Simulation summary

a free-standing (001) film of 6 cation layers cut from β (C2/m) Ga2O3 (indexed on a 12.2 × 3.0 × 5.8 Å cell, bare) was studied in r²SCAN+rVV10 (remark: not checked against measurements), where its surface energy γ (mean of both faces) equals 1.9 J m⁻², its energy relative to the bulk β (C2/m) phase equals 362.3 meV per cation and its absolute value of the vacuum-level discontinuity across the film equals 0.00 eV.

a free-standing (100)-cut membrane of rutile-structured TiO2 (P42/mnm) comprising 6 cationic layers (2×2 lateral supercell (A = 54 Å²), top and bottom surfaces each carrying 3 NH3) was studied in r²SCAN+rVV10 (remark: not checked against measurements), where its surface energy γ (mean of both faces, relative to the crystal and free NH3 at 0 K) equals 0.1 J m⁻².

Within one-shot HSE06 on r²SCAN+rVV10 orbitals and geometries, a vacuum-separated ZrO2 (100) slab containing 6 cation planes and constructed from the non-centrosymmetric orthorhombic structure (space group Pca2_1) (polar c axis, -1.5% in-plane biaxial strain, unpassivated) (remark: not checked against measurements) is found to have a surface energy γ (mean of both faces, relative to the equally strained crystal) of 1.4 J m⁻², an energy relative to the unstrained bulk monoclinic (P21/c) phase of 441.5 meV per cation and an energy of the equally strained parent crystal relative to the unstrained bulk monoclinic (P21/c) phase of 81.4 meV per cation.

Within PBEsol on r²SCAN+rVV10 geometries, an isolated slab with 6 metal-atom layers built from bulk P21/c HfO2 in the (100) orientation (after adsorption of 1 H2O per 27 Å² on each of the two surfaces) (remark: the same calculation in r2SCAN+rVV10 missed its lab check) is found to have a surface energy γ (mean of both faces, relative to the crystal and free H2O at 0 K) of 0.7 J m⁻² and a binding energy per adsorbed H2O relative to the pristine film (negative for favorable binding) of -1.875 eV.

Within PBEsol on r²SCAN+rVV10 geometries, an isolated slab with 8 metal-atom layers built from bulk P21/c Hf0.5Zr0.5O2 in the (110) orientation (alternating planes of hafnium and zirconium, uptake of 3 H2O per 38 Å² cell on each face) (remark: the same calculation in r2SCAN+rVV10 missed its lab check) is found to have a surface energy γ (mean of both faces, relative to the crystal and free H2O at 0 K) of -0.4 J m⁻² and a binding energy per adsorbed H2O relative to the pristine film (negative for favorable binding) of -1.440 eV.

The (103) facet of NbAl3 [I4/mmm] (outer planes as cut: Al/Nb/Al/Al at depths of 0.0/0.6/1.2/1.7 Å, axes: 3.8 × 3.8 × 8.6 Å) was studied in r²SCAN+rVV10//rev-vdW-DF2 (remark: not checked against measurements), where its surface energy γ (at mid-range chemical potentials) equals 2.9 J m⁻².

The (30-31) facet of Ru [P6_3/mmc] (vicinal surface without reconstruction, (10-10) terraces ending in two closely spaced planes, edge termination ranked second in stability by PBEsol, whose most undercoordinated atom is 6-coordinate Ru) was studied in r²SCAN+rVV10 on rescaled PBEsol geometries (remark: not checked against measurements; run without spin, though a magnetic state lies lower), where its surface energy γ equals 3.8 J m⁻².

Within LDA on r²SCAN+rVV10 geometries, a freestanding (100)-oriented film of θ-phase Al2O3 (C2/m, 6 cation layers thick) (indexing cell 11.8 × 2.9 × 5.6 Å, surface cell 2×1, HF coverage per face: 3 per 33 Å²) (remark: not checked against measurements) is found to have a surface energy γ (mean of both faces, relative to the crystal and free HF at 0 K) of -1.0 J m⁻², a relative energy (bulk R-3c corundum plus free HF at 0 K taken as zero) of -38.6 meV per cation, an energy of the crystal that it was cut from relative to the bulk α (corundum, R-3c) phase of 127.8 meV per cation and a binding energy per adsorbed HF relative to the pristine film (negative for favorable binding) of -1.285 eV.

Within rev-vdW-DF2, the (102) facet of Ni2Si [Pnma] (outer planes as cut: Ni/Ni/Si/Si at depths of 0.0/0.5/0.7/0.8 Å, axes: 5.0 × 3.7 × 7.0 Å) (remark: not checked against measurements) is found to have a surface energy γ (at mid-range chemical potentials) of 2.1 J m⁻², a surface energy γ (Si-poor limit) of 2.2 J m⁻² and a surface energy γ (Si-rich limit) of 1.9 J m⁻².

a free-standing (100) film of 8 cation layers cut from rock salt (Fm-3m) MgO (2×2 cell, with 4 HF taken up on each face per 35 Å² cell) was studied in one-shot HSE06 on r²SCAN+rVV10 orbitals and geometries (remark: not checked against measurements; it may have no barrier to the lower form; only metastable), where its surface energy γ (mean of both faces, relative to the crystal and free HF at 0 K) equals -1.3 J m⁻², its energy relative to the bulk rock salt (Fm-3m) phase and free HF at 0 K equals -178.3 meV per cation and its binding energy per adsorbed HF relative to the pristine film (negative for favorable binding) equals -1.249 eV.

Within RPBE//rev-vdW-DF2, the (110) facet of CuAl2 [I4/mcm] (outer planes as cut: Al/Cu2/Al/Al2 at depths of 0.0/0.8/1.6/2.9 Å, axes: 6.0 × 6.0 × 4.9 Å) (remark: not checked against measurements) is found to have a surface energy γ (at mid-range chemical potentials) of 1.0 J m⁻².

The (101) facet of Rh2Si [Pnma] (outer planes as cut: Si/Rh/Rh/Rh at depths of 0.0/0.2/0.5/0.7 Å, number 2 by rising energy of 2 such terminations, which differ deeper down, axes: 5.5 × 3.9 × 7.4 Å) was studied in RPBE//rev-vdW-DF2 (remark: not checked against measurements), where its surface energy γ equals 1.9 J m⁻².

Within rev-vdW-DF2, the (111) facet of CuAl [C2/m] (outer planes as cut: Al2/Cu2/Al2/Cu at depths of 0.0/0.4/0.7/1.5 Å, axes: 12.1 × 4.1 × 6.9 Å) (remark: not checked against measurements) is found to have a surface energy γ (at mid-range chemical potentials) of 1.5 J m⁻², a surface energy γ (Al-poor limit) of 1.5 J m⁻² and a surface energy γ (Al-rich limit) of 1.4 J m⁻².

a free-standing (10-11) film of 4 cation layers cut from hexagonal (P-3m1) La2O3 (indices based on a 3.9 × 3.9 × 6.1 Å unit cell, bare surfaces) was studied in PBEsol on r²SCAN+rVV10 geometries (remark: not checked against measurements), where its surface energy γ (mean of both faces) equals 1.2 J m⁻², its energy relative to the bulk hexagonal (P-3m1) phase equals 513.7 meV per cation and its absolute value of the vacuum-level discontinuity across the film equals 0.01 eV.

Within r²SCAN on r²SCAN+rVV10 geometries, an unsupported (0001) nanosheet of 6 cation layers taken from the wurtzite polymorph of GaN (P6_3mc) (2×2 in-plane supercell, A = 35 Å², 3 OH⁻ added to the positive termination and an equal number of H⁺ to the negative one) (remark: not checked against measurements) is found to have a surface energy γ (mean of both faces, relative to the crystal and free H2O at 0 K) of 0.2 J m⁻², an energy with respect to bulk wurtzite (P63mc) and gas-phase H2O at 0 K of 36.1 meV per cation and a total-energy change per pair of compensating surface charges, relative to the bare film, with H2O consumed (negative if favored) of -4.531 eV.